[SevenNet-l3i5 (machine-learned potential)] NbS2, neutral Nb-on-S antisite in a sheet, 36-atom cell, S-rich: defect formation enthalpy ΔHf = 5.56 eV
[r2SCAN] GeSiO4 (P-421m, No. 113), neutral interstitial O, 24-atom simulation cell, with respect to the elemental phases (remark: doubtful: it includes the strain energy of another functional's geometry): defect formation enthalpy ΔHf = 4.34 eV
[MACE-MPA-0 (machine-learned potential)] BeTiB (P-6m2, No. 187), neutral Ti monovacancy, 24-atom simulation cell, with respect to the elemental phases: defect formation enthalpy ΔHf = 4.69 eV
[PBEsol] WMoP3As (Cm, No. 8), neutral Mo monovacancy, 36-atom simulation cell, with respect to the elemental phases: defect formation enthalpy ΔHf = 3.29 eV
[PET-OMAD-S (machine-learned potential)] tantalum metal (Ta) (Im-3m, No. 229), neutral vacancy, 32-atom simulation cell, with respect to the elemental phases: defect formation enthalpy ΔHf = 2.96 eV [experiment: Ta (Im-3m): vacancy formation energy 2.9 eV (uncertainty 0.4, possibly spread of several experiments)]
[LDA] HfTiSi2 (Pmc21, No. 26), neutral Ti monovacancy (site 1 of 2), 32-atom simulation cell, with respect to the elemental phases: defect formation enthalpy ΔHf = 3.51 eV
[SCAN] Ti3CN2 (P-3m1, No. 164), neutral interstitial C, 24-atom simulation cell, with respect to the elemental phases (remark: doubtful: it includes the strain energy of another functional's geometry): defect formation enthalpy ΔHf = 6.33 eV
[rVV10] Ge2InSbTe5 (P3m1, No. 156), neutral Ge monovacancy (site 2 of 2), 36-atom simulation cell, with respect to the elemental phases: defect formation enthalpy ΔHf = 1.00 eV
[PBEsol] theta-TaN (P-6m2), neutral H interstitial, 36-atom cell, Ta-rich: defect formation enthalpy ΔHf = 1.01 eV
[LDA] SnSi5C6 (P3m1), neutral H interstitial, 36-atom cell, from the pure elements (remark: doubtful: it includes the strain energy of another functional's geometry): defect formation enthalpy ΔHf = 2.02 eV
[r2SCAN] GaAlS3 (P-1, No. 2), neutral Ga monovacancy, 30-atom simulation cell, with respect to the elemental phases (remark: doubtful: it includes the strain energy of another functional's geometry): defect formation enthalpy ΔHf = 4.37 eV
[SevenNet-l3i5 (machine-learned potential)] Sn2GeSiO8 (Cmm2), neutral O vacancy (site 2 of 4), 24-atom cell, from the pure elements: defect formation enthalpy ΔHf = 3.84 eV
[MACE-MPA-0 (machine-learned potential)] InAlPSb (P-4m2, No. 115), neutral P monovacancy (next to 4 Al), 32-atom simulation cell, with respect to the elemental phases: defect formation enthalpy ΔHf = 3.08 eV
[PET-OMat-S (machine-learned potential)] ThAl4C4 (I4/m, No. 87), neutral Al monovacancy, 27-atom simulation cell, with respect to the elemental phases: defect formation enthalpy ΔHf = 5.44 eV
[PET-OMat-S (machine-learned potential)] GeSi11 (Cm, No. 8), neutral Si monovacancy (site 11 of 11), germanium-rich, 36 atoms/cell: defect formation enthalpy ΔHf = 3.58 eV
[LAK] CuAu-ordered InGaSb2 (P-4m2), neutral In-on-Ga antisite, 32-atom cell, from the pure elements (remark: doubtful: it includes the strain energy of another functional's geometry): defect formation enthalpy ΔHf = -0.02 eV
[PET-OMat-S (machine-learned potential)] θ-aluminium oxide, neutral Al monovacancy (4-fold site), aluminum-rich, 30 atoms/cell: defect formation enthalpy ΔHf = 11.94 eV
[PBE] Pb3STe2 (I4/mmm, No. 139), neutral Pb monovacancy (next to 1 S and 5 Te), 30-atom simulation cell, with respect to the elemental phases (remark: doubtful: it includes the strain energy of another functional's geometry): defect formation enthalpy ΔHf = 1.48 eV
[AM05] MgZnSiO4 (Imma), neutral Si-on-Mg antisite, 28-atom cell, from the pure elements (remark: doubtful: it includes the strain energy of another functional's geometry): defect formation enthalpy ΔHf = 4.71 eV
[PET-OMat-S (machine-learned potential)] MgZn3O4 (R3m), neutral Zn-on-Mg antisite, 32-atom cell, from the pure elements: defect formation enthalpy ΔHf = 2.34 eV
[PBEsol+D3(BJ)] Al2GaP3 (P3m1, No. 156), neutral Al antisite on the P site (next to 4 Al), 24-atom simulation cell, with respect to the elemental phases (remark: doubtful: it includes the strain energy of another functional's geometry): defect formation enthalpy ΔHf = 3.87 eV
[PET-OMat-S+D3(BJ) (machine-learned potential)] Cd4ZnSe4Te (Cm, No. 8), neutral Cd monovacancy (site 1 of 4), 30-atom simulation cell, with respect to the elemental phases: defect formation enthalpy ΔHf = 1.73 eV
[r2SCAN] YScN2 (P4/mmm, No. 123), neutral Sc antisite on the Y site, 32-atom simulation cell, with respect to the elemental phases: defect formation enthalpy ΔHf = -0.50 eV
[PET-OMat-S (machine-learned potential)] ZnO (F-43m), neutral Li interstitial, 32-atom cell, Zn-rich: defect formation enthalpy ΔHf = -0.39 eV